First-principles data

1. Cd3SeTe2 in C2/c: HSE06 DOS within ~0.4 eV of E_F 0.149 states/eV per atom
2. La6OSSc2 in Fm-3m: LDA DOS within ~0.4 eV of E_F 1.187 states/eV per atom, Hill-averaged shear modulus G_H 27.92 GPa, Young's modulus E in the Hill approximation 72.44 GPa, highest zone-center phonon frequency of the computed cell 355.9 cm⁻¹, ν_H 0.297, polycrystalline P-wave velocity 4.166 km s⁻¹